monoclinic C₆H₅Br₃Se (021) (space group C2/c, #15), top layer H (out of HBr), then half a layer of C₂H₂Br₂, H, C, C, Br (out of HBr) and H, from the bulk band edges | HSE06 hybrid DFT | electron affinity: 4.5 eV